Calculated properties

Q: What does r2SCAN+rVV10 give for Si(NCO)4 adsorbed on a full inhibitor layer of (dimethylamino)trimethylsilane (bound by SiMe3(NMe2) + H* → SiC3H9* + C2H7N; 0.7 per nm²) on amorphous SiO2 with a methylated surface, used as a model of SiOCH, having 2.8 Si-CH3 and 1.4 OH per square nanometer (1.45 nm² surface unit cell) (remark: one patch of a glass that a learned potential made; the slab may have a lower form)?
A: The minimum interatomic distance between C of the adsorbed molecule and O of the substrate surface is 2.86 angstrom, the vertical position of the precursor's Si atom relative to the topmost non-hydrogen atom of the unperturbed layer, positive above is -0.6 angstrom and the net charge of the adsorbed molecule by Bader charge analysis is -0.03 e.

Q: What does r2SCAN+rVV10 give for tricarbonyl(trimethylenemethane)ruthenium adsorbed on a full inhibitor layer of aniline (bound by aniline → C6H6N* + ½ H2; 4.0 per nm²), less one molecule per cell, on ruthenium (0001) surface with an ordered (2×2) oxygen adlayer in hcp hollows at 1/4 monolayer coverage (1.76 nm² surface unit cell)?
A: The minimum interatomic distance between C of the adsorbed molecule and O of the substrate surface is 2.86 angstrom, the vertical position of the precursor's Ru atom relative to the topmost non-hydrogen atom of the unperturbed layer, positive above is 0.0 angstrom and the net charge of the adsorbed molecule by Bader charge analysis is -0.04 e.